transition-state theory on RPBE with r²SCAN+rVV10's prefactor predicts that Zr/Al(111) (single adatom) (remark: the same calculation in r2SCAN+rVV10 missed its lab check on barriers) has a surface-diffusion hop rate per path, lowest-barrier direction, 25 °C of 4.9e+10 s⁻¹.